Computed values

[optB86b-vdW] MnGaSn (space group I4/mmm), ferromagnetic (100) planes stacked antiferromagnetically: density of states N(E) averaged over approximately EF ± 0.4 eV = 0.664 states/eV per atom, max. atomic spin moment ms = 2.648 Bohr magnetons
[HSE06] La2Lu2SiGeO (space group Cmmm) (remark: doubtful: it includes the strain energy of another functional's geometry): E_f = -1.5 eV/atom